Simulation summary

We ran DD-PBE0 on HSE06 geometries on a Cu atom occupying a Si lattice site in 4H-silicon carbide (P6₃mc, No. 186) (4H polytype, charge -1, spin 1, on the hexagonal site of Si, about C3v symmetry, nucleus: Si with 4 C at 1.85 to 1.90 Å, 3.06 Å from the atom with the most spin, mean of 6 alike) (remark: not fully relaxed; the isotropic part lacks core polarization) and found that its isotropic hyperfine interaction with the ²⁹Si nucleus is 4.32 MHz and its anisotropic part b of the silicon-29 hyperfine interaction (where A∥ = a + 2b) is -0.66 MHz.
We ran r²SCAN+rVV10 on pseudomorphic V on Pd(111) (remark: this method missed its lab check on wetting; the slab's magnetism may be an artefact) and found that its differential formation energy per atom of monolayer 1, unstrained bulk metal reference (wetting if negative) is 0.32 eV, its energy change per atom on transferring metal from its unstrained bulk to monolayer 2 is -0.25 eV, its energy change per atom on transferring metal from its unstrained bulk to monolayer 3 is 0.09 eV, its first-monolayer wetting energy per unit area relative to the bulk metal (negative = wetting) is 0.78 J m⁻², its cohesive energy per atom of the first monolayer on the substrate, including film–substrate bonding, vs. free atoms (positive = bound) is 4.59 eV and its energy cost per atom of placing the first monolayer in the second layer, with the substrate's top layer above it is -1.11 eV.
When an O atom (bonded to C, and to Ti of the surface) of intact adsorbed CoCp(CO)2 on bare C54-TiSi2(001) (coverage 0.64 per nm²) is calculated with PBEsol ΔSCF on r²SCAN+rVV10 geometries (remark: not checked against measurements; the thin slab distorts; the surface is metastable, as it has a lower form; at best metastable, as a reacted form is lower; a bond of the surface opens), the core-level O 1s binding-energy shift (relative to O bonded to C in gaseous CoCp(CO)2, after adding the adsorbate-free surface's work function) is -3.56 eV.
We ran HSE06-D3(BJ)//r²SCAN+rVV10 with a ωB97M-V cluster correction on the reaction Cl* + H* → HCl(g) (recombinative desorption) at neighbouring atoms of two dimers in one row (Ge-Cl and Ge-H) on otherwise H-covered Ge(001)-2×1, strained by +1.5% in its plane (2.64 nm² cell) (remark: r2SCAN+rVV10 missed its lab check on barriers; no saddle was found) and found that its forward reaction barrier, E_a,fwd is 2.46 eV.
When As_2O≡Ga• near Al₂O₃ on cation-terminated In₀.₅Ga₀.₅As(001) (0.5 Å into the In0.5Ga0.5As from interface 2, the lower cation-terminated (001) face of In0.5Ga0.5As against Al2O3, total charge 0, reaction: Ga• + HCl → Ga-Cl + H) is calculated with HISS (remark: one path at one site in one model; the dangling bond's spin starts on another atom; the released atom ends up bonded, not free; not checked against measurements), the E_IS − E(DB⁰) − E(HCl, gas) is 0.19 eV, the apparent reaction barrier measured from the isolated neutral dangling bond and gaseous HCl is 0.35 eV and the reaction energy referenced to isolated reactants, with the products fully separated is 0.48 eV.
When the cleavage of the Si–N bond of the silicon nitride cluster model Si(NH₂)₂F-NHSiH₃ by HF in aqueous solution (6 further explicit waters, etchant at 1 mol/L, associative path) is calculated with r²SCAN-D4/SMD//B3LYP-D4 (remark: this method missed its lab check; in ωB97M-V/SMD it lies below a neighboring minimum, so is no barrier from that side), the G(TS3, H transfer) − G(isolated reactants) at 25 °C is -19.2 kJ/mol and the ΔG(isolated reactants → TS4 with 2 H transfers) at 25 °C is -43.6 kJ/mol.
When an O atom (bonded to 1 Ga and 2 Zn; 2.68 Å from the defect) at interstitial H (charge -1; as H on metal; nearest metals Zn at 1.6 Å, Zn at 1.8 Å, Ga at 2.8 Å, Ga at 2.9 Å and Ga at 3.1 Å) in gallium zinc oxide (amorphous, 1 Ga per 2 Zn) is calculated with DFT-r2SCAN (remark: not checked against measurements; a learned potential made the glass; usually not the lowest form at this charge; without the cell's charged background, about 0.2 eV higher per unit of positive charge; with the core hole its sign may differ), the initial-state O 1s core-level binding energy shift relative to the O average in the defect-free film is -0.27 eV and the initial-state ΔBE(O 1s) vs. the same atom without the defect is -0.16 eV.
When an In atom (bonded to 5 O; 3.90 Å from the defect) at interstitial H (charge +1; as a hydroxyl; nearest metals Zn at 2.5 Å, Zn at 2.6 Å, In at 2.7 Å, In at 2.8 Å and Ga at 2.9 Å) in amorphous In-Ga-Zn oxide (In:Ga:Zn = 1:1:2) is calculated with DFT-r2SCAN (remark: such values missed their lab check, which had only other elements; a learned potential made the glass; includes a lasting rearrangement of the glass), the indium-115 quadrupolar coupling C_Q is 243 MHz and the η_Q is 0.63.
We ran transition-state theory on rev-vdW-DF2//r²SCAN+rVV10 on the reaction Al(iBu)3 → AlC4H9* + C4H9* + C4H9* (in which further bonds part too; Al(iBu)3 = triisobutylaluminium) on clean (0001) surface of ruthenium (1.57 nm² cell, gas at 10 Pa) (remark: this method missed its lab check on sticking probabilities; an upper limit; no saddle was found) and found that its log10 of the reaction probability at 250 °C is 0.0.
We ran r²SCAN+rVV10 on the reaction Si-N + H2O → Si-OH + H-N of one molecule with one Si-N bond in Si₃₆N₂₂C₂₈H₅₄ model of a-SiCN:H at 39 at% H (at one 1.75 Å bond picked for a low transition state, with the attacked Si bonded to 1 H and 3 N, and the leaving N to 3 Si at angles of 113° and 122° to the bond, with the molecule beside it, before it reacts) (remark: the glass is a bond-switching model) and found that its distance between the attacked Si and the leaving N is 1.75 angstrom, its distance of the molecule's oxygen atom from the attacked silicon atom is 3.35 angstrom, its O(molecule)–H(transferred) distance is 0.97 angstrom and its distance between the leaving N and the transferred H is 3.07 angstrom.
We ran ωB97M-V//ωB97X-D3(BJ) on the gas-phase dissociation ScCp2⁺ → ScCp⁺ + Cp (remark: not checked against measurements) and found that its energy of dissociation at 0 K is 4.70 eV.
We ran DD-PBE0 on HSE06 geometries on a vacancy of Ga in β-Ga2O3 (C2/m) (charge -1, spin 1, on the Ga site with 4 O at a mean 1.84 Å, about C2h symmetry, nucleus: Ga with 6 O at 1.92 to 2.09 Å, 1.97 Å from the atom with the most spin, mean of 4 alike) (remark: the isotropic part lacks core polarization) and found that its isotropic hyperfine parameter a(⁶⁹Ga) is -42.8 MHz and its b(⁶⁹Ga) (axial hf term, A∥ = a + 2b) is -0.24 MHz.
When CO adsorbed on bare NiSi(010), in the setting Pnma, whose b is the shortest axis (coverage 0.89 per nm², intact) is calculated with RPBE (remark: the thin slab distorts; the surface is metastable, as it has a lower form), the minimum C-Ni distance between adsorbate C and surface Ni is 1.81 angstrom.
When an ordered monolayer of the phosphonic acid C18H39O3P (R-PO(OH)2 → RPO3H* + ½ H2, R = octadecyl) on pristine (100) facet of Cu (4.51 molecules per nm², 2 per cell) is calculated with optB88-vdW on rev-vdW-DF2 geometries (remark: not checked against measurements; noisy by about 0.05 eV), the WF of the uncoated surface is 4.83 eV.
When BHBr⁻ formation by electron attachment to gas-phase BHBr₂ with loss of a neutral bromine atom is calculated with PBE0-D3(BJ)//ωB97X-D3(BJ) (remark: not checked against measurements), the thermodynamic energy threshold E_thr at 0 K is 3.65 eV.
When the gas-phase reaction SiMe3(StBu) → SiMe3(SH) + Me2C=CH2 is calculated with ωB97M(2)//PBE0-D3(BJ) (remark: not checked against measurements), the reaction enthalpy at 298 K is 68.8 kJ/mol.